First-principles data

lanthanum indium oxide (space group #167) by DFT (PBEsol) -> highest Γ-point phonon frequency of the simulation cell 628.1 cm-1
CsRb3SeTe (space group #24) by hybrid DFT (HSE06) -> highest Γ-point phonon frequency of the simulation cell 94.01 cm-1, enthalpy of mixing ΔH_mix from the P-4m2 end members CsRb3Te2 and CsRb3Se2 5.745 meV/atom
Ag4TeSe (space group P21) by DFT (r2SCAN) -> highest Γ-point phonon frequency of the simulation cell 175.2 cm-1, enthalpy of mixing ΔH_mix from the P212121 end members Ag2Te and Ag2Se 4.502 meV/atom
Bi2Te3 (space group C2/m) by r2SCAN+D3(BJ) -> highest Γ-point phonon frequency of the simulation cell 146.0 cm-1
OsAlCl6 (space group R-3m), on the lattice of OsTlCl6 by DFT (r2SCAN) -> highest Γ-point phonon frequency of the simulation cell 410.8 cm-1, maximum local spin moment 1.790 Bohr magnetons
Al6Mn3Nb2V (space group #44) by hybrid DFT (HSE06) -> highest Γ-point phonon frequency of the simulation cell 432.1 cm-1, enthalpy of mixing ΔH_mix from the F-43m end members VMnAl2 and NbMnAl2 0.937 meV/atom
B2F2O2PbS (space group #8) by DFT (LDA) -> highest Γ-point phonon frequency of the simulation cell 1069 cm-1
strontium zirconium oxide (space group #194) by MACE-MPA-0 (machine-learned potential) -> highest Γ-point phonon frequency of the simulation cell 845.2 cm-1